First-principles data

With r²SCAN+rVV10, we obtain for the reaction O-H* + AlMe3 → O-AlMe2* + CH4 (first ligand exchange) on hydroxylated wurtzite-structure ZnO(101̄0) slab with 3.0 on-top OH, 3.0 bridging OH and 3.0 H₂O per nm² (surface supercell of 1.34 nm²) a R(H-C) in the transition-state geometry, new bond of 1.33 Å, a R(Al-O) in the transition-state geometry, new bond of 1.82 Å, a TS bond length of the O–H bond that is cleaved of 1.33 Å, a TS bond length of the Al–C bond that is cleaved of 2.14 Å and a lower limit of the transition-state imaginary frequency of 914 cm-1.
Calculations on the reaction NH3(g) + C2H5* → NH2* + C2H6(g) (exchange with a surface group; the molecule's H atom bonds to the surface group's C atom, and the rest of the molecule stays on the surface) at a surface Ga atom on otherwise uncovered (112̄0) surface of GaN (neighbouring N site occupied by H, cell area 1.14 nm²) with r²SCAN+rVV10 yield a R(H-C) in the transition-state geometry, new bond of 1.26 Å, a TS bond length of the N–H bond that is cleaved of 1.56 Å and a lower limit of the transition-state imaginary frequency of 659 cm-1.
With r²SCAN+rVV10, we obtain for the reaction O-H* + InCp → O-In* + CpH (first ligand exchange) on hydroxylated α-Al₂O₃(0001) with 15.3 bridging OH per nm² (simulation cell of area 1.37 nm²) a saddle-point distance R(H···C) of the bond formed in the reaction of 1.36 Å, a saddle-point distance R(In···O) of the bond formed in the reaction of 2.41 Å, a TS bond length of the scissile O-H bond of 1.32 Å, a In-C distance at the transition state (a bond that the reaction breaks, shortest of 5) of 3.03 Å, a In-C distance at the transition state (a bond that the reaction breaks, longest of 5) of 3.18 Å and a lower limit of the transition-state imaginary vibrational frequency of 1159 cm-1.
Calculations on the reaction N-H* + AlMe2(OiPr) → N-AlMe(OiPr)* + CH4 (first ligand exchange) on TiN(111), with a full layer of NH in the places of the next N (surface supercell of 0.93 nm²) with r²SCAN+rVV10 yield a R(H-C) in the transition-state geometry, new bond of 1.51 Å, a R(Al-N) in the transition-state geometry, new bond of 1.90 Å, a TS bond length of the N–H bond that is cleaved of 1.31 Å, a TS bond length of the Al–C bond that is cleaved of 2.15 Å and a lower limit of the transition-state imaginary frequency of 1369 cm-1.
With r²SCAN+rVV10, we obtain for the reaction Ta-O-H* + GaMe3 → Ta-O-GaMe2* + CH4 (next cycle's ligand exchange; following O-H* + TaCl5 → O-TaCl4* + HCl and then O-TaCl4* + H2O → O-TaCl3(OH)* + HCl and then O-TaCl3(OH)* + H2O → O-TaCl2(OH)2* + HCl and then O-TaCl2(OH)2* + H2O → O-TaCl(OH)3* + HCl and then O-TaCl(OH)3* + H2O → O-Ta(OH)4* + HCl; the grafted Ta is bonded to one O and one OH of the surface) on α-cristobalite SiO₂(101) surface with 4.9 single silanol groups/nm² (simulation cell of area 1.63 nm²) (remark: other bonds change too) a saddle-point distance R(H···C) of the bond formed in the reaction of 1.43 Å, a saddle-point distance R(Ga···O) of the bond formed in the reaction of 3.04 Å, a TS bond length of the scissile O-H bond of 1.20 Å, a TS bond length of the scissile Ga-C bond of 2.20 Å and a lower limit of the transition-state imaginary vibrational frequency of 916 cm-1.
Calculations on the reaction O-AlMe2* + H2O → O-AlMe(OH)* + CH4 (co-reactant's ligand exchange; following O-H* + AlMe3 → O-AlMe2* + CH4; the grafted Al is bonded to one O and one OH of the surface) on hydroxylated monoclinic HfO₂(1̄11) surface bearing 2.3 terminal OH and 2.3 bridging OH per nm² (simulation cell of area 1.31 nm²) with r²SCAN+rVV10 yield a saddle-point distance R(H···C) of the bond formed in the reaction of 1.34 Å, a saddle-point distance R(Al···O) of the bond formed in the reaction of 3.07 Å, a TS bond length of the scissile O-H bond of 1.29 Å, a TS bond length of the scissile Al-C bond of 2.15 Å, a TS bond length of the scissile Hf-C bond of 3.96 Å and a lower limit of the transition-state imaginary vibrational frequency of 937 cm-1.